First-principles data

r2SCAN gives cubic Ba2YPaO6 [Fm-3m] a density of 6.73 g/cm³, an energy above competing phases of 33 meV/atom and a cohesive energy of 6.77 eV/atom.

r2SCAN gives Li2FeBr4 [Cmmm] a density of 3.99 g/cm³, an energy above competing phases of 6 meV/atom and a cohesive energy of 3.17 eV/atom.